formula & symmetry & system & theory & remark & result \\
\hline
β-Ga2O3 & C2/m & Zr on Ga's site next to a vacancy of Ga, in its lowest form at each charge & HSE & not checked against measurements & relaxation volume at charge -2, Fermi level at the top of the valence band 9.8 Å3; relaxation volume ΔV$_{rel}$ of the -2 charge state, Fermi energy at the conduction band edge -5.1 Å3; strain derivative of the defect formation energy, dE_f/dε, for biaxial tension in the (001) plane, q = -2, E$_F$ at the VBM -68 meV/%; formation energy strain slope, uniaxial tension ∥ [100], q = -2, E$_F$ − E$_{VBM}$ = 0 -86 meV/% \\
wurtzite GaN & - & Si–Zn defect pair (Si$_{\mathrm{Ga}}$–Zn$_{\mathrm{Ga}}$), charge 0, atom: N with 1 Si at 1.74 Å, 2 Ga at 1.96 to 1.97 Å and 1 Zn at 2.10 Å, 1.7 Å from the defect & r²SCAN & - & ground-state Bader charge of N -1.88 e; change in N Bader charge relative to the perfect crystal -0.27 e \\
C1 (CaF2-type) NiSi$_2$ with Ru substituted on Ni sites at the Σ11 (113)[1$\bar{1}$0] symmetric tilt grain boundary & - & A = 0.72 nm² per solute & GGA-PBEsol & not checked against measurements; the cut leaves faces that lie above the crystal's plain ones & effect of solute on work of separation, per solute atom, Rice-Wang (positive = cohesion-enhancing, negative = embrittling), ground-state solute site on either fracture surface 0.89 eV \\
a-HfAl$_2$O$_5$ & - & one Ar atom, at one cell's bottleneck, in a ring of 4 Al, 1 Hf and 5 O atoms, centred 1.84 Å from the nearest atom of the undisturbed glass, closest contact Ar to O 2.38 Å & transition-state theory on r²SCAN+rVV10 & not checked against measurements; a learned potential made the glass; uncertain by an order of magnitude or more; a real film may be far more permeable & log10(P in mol/m/s/Pa) for the given cell, dilute-gas regime, 25 °C -94.4; log10(P in mol/m/s/Pa) for the given cell, dilute-gas regime, 200 °C -64.9; log10(P in mol/m/s/Pa) for the given cell, dilute-gas regime, 400 °C -49.9 \\
H-covered Ge(001)-2×1 & - & reaction Cl(g) + H* → HCl(g) (abstraction by a radical) at a surface Sn atom next to Ge, lateral cell area of 2.56 nm² & HSE06-D3(BJ)//r²SCAN+rVV10 with a CCSD(T) cluster correction & not checked against measurements & reaction energy with both reactants and products at infinite separation -1.62 eV; reaction energy from separated reactants to adsorbed products, before desorption -1.81 eV; E$_{des}$ (product) 0.18 eV \\
gaseous Pt(SiHClCH3)(MeCp)(CH3)2 & - & - & ωB97X-D3(BJ) & - & electric dipole magnitude 3.12 D \\
4H-SiC & - & Ti–N defect pair (Ti$_{\mathrm{Si}}$–N$_{\mathrm{i}}$), 4H polytype, charge 0, Cs symmetry, local vibrational mode: the highest of 2, mainly a stretch of C-N & PBEsol at r²SCAN's lattice & - & harmonic frequency 1394 cm-1 \\
Ni$_3$Si & Pm$\bar{3}$m & interstitial P (P$_{\mathrm{i}}$) diffusion, via kick-out of Ni by P, p(PH$_3$) = p(H$_2$) = 1 bar, assuming the dilute limit and no compound formation & RPBE + harmonic transition-state theory on rescaled r²SCAN geometries and vibrations & not checked against measurements; the small cell strains the interstitial, raising its energy; the small cell strains the saddle, raising its energy; one saddle of the network is mostly a move of host atoms, with an assumed prefactor; one hop wasn't confirmed by a DFT saddle, so a barrier may be higher & log10 permeability in atoms/(m·s) at 100 °C -18.0; log10 permeability in atoms/(m·s) at 400 °C 0.2; log10 permeability in atoms/(m·s) at 800 °C 8.8 \\
Si on C's site near the interface of nitrided SiO2 on the polar faces of 4H-SiC & - & 5.8 Å into the 4H-SiC from interface 2, the C face, (000-1), of 4H-SiC against nitrided SiO2, at a site bonded to 4 Si & HISS & one site in one model; the same calculation in HSE06 missed its lab check & (+1/0) charge transition level above the VBM of 4H-SiC 0.46 eV \\
α-Al2O3 & R-3c & Re on Al's site, net spin 1 μB at charge -3 and 0 μB at charge -4 & DD-r²SCAN & one charge is never the lowest (negative U); an unsure charge correction & transition level ε(3-/4-) measured from the VBM 8.25 eV; transition level ε(3-/4-) measured down from the CBM 1.90 eV \\
nitrogen on the oxygen site near the interface of a-HfO$_2$ on a-InGaZn$_4$O$_7$ & - & layer: amorphous HfO$_2$, distance from interface 2: 5.5 Å, bonded atoms: 4 Hf & HISS & one site in one model; includes a wider rearrangement of the stack; not converged with the cell's size; the same calculation in HSE06 missed its lab check & E(+5/+4) − E$_V$, with E$_V$ of amorphous InGaZn$_4$O$_7$ 2.71 eV; E(+4/-1) − E$_V$, with E$_V$ of amorphous InGaZn$_4$O$_7$ 2.87 eV \\
NbN & P$\bar{6}$m2 & interstitial C (C$_{\mathrm{i}}$) diffusion, minimum-energy state with C replacing and expelling an N atom, at the highest saddle for diffusion within the (001) plane, 2 N around C & r²SCAN & - & partial charge on carbon from Bader analysis -0.57 e; V$_{Bader}$(C) 7.1 Å3 \\
Si–Cl bond scission by HF$_2$⁻(aq) in the Si(SiH$_3$)$_3$–Cl cluster representing a halogen-etched Si surface & - & no additional explicit H2O molecules, 1 mol/L etchant, associative route & ωB97M-V/C-PCM//B3LYP-D4 & this method missed its lab check; no saddle was found, so a constrained structure stands in for it; in ωB97M-V/SMD it lies below a neighboring minimum, so is no barrier from that side; with so few waters the separated reactants lie too high, so the etchant seems too reactive & Gibbs free energy of the first transition state (Si-F bond formation and H transfer) relative to the separated reactants at 25 °C 23.6 kJ mol⁻¹ \\
GaAs & F$\bar{4}$3m & ordered alloy with N on 1 of 8 As sites, F$\bar{4}$3m Ga$_8$As$_7$N cell, zero net charge, [111] tensile loading, transverse and shear stresses relaxed & HSE06 on r²SCAN geometries & the structure may change to another form before the highest stress; on a coarse k-mesh that may miss the band edges & HOMO–LUMO gap at the maximum r2SCAN stress (zero if the dopant introduces carriers) 0.00 eV \\
conversion of surface-bound CH$_3$OH to surface-bound CH$_3$O and one H adatom on Rh(111) with acac preadsorbed at an areal density of 1.3 nm⁻² & - & 1.57 nm² cell, acac: acetylacetonate & optB88-vdW//rev-vdW-DF2 & not checked against measurements & reaction energy with each species adsorbed separately 0.03 eV \\
diamond cubic Si & Fd$\bar{3}$m & B–Se defect pair (B$_{\mathrm{Si}}$–Se$_{\mathrm{Si}}$), charge 0, spin 1/2, about Cs symmetry, nucleus: Si with 3 Si at 2.34 to 2.35 Å and 1 Se at 2.51 Å, 4.02 Å from the atom with the most spin & PBEsol on HSE06 geometries & probably depends on the cell's size; the isotropic part lacks core polarization & Fermi-contact hyperfine coupling a for silicon-29 -13.5 MHz; anisotropic ²⁹Si hyperfine constant b (A∥ = a + 2b) -8.39 MHz \\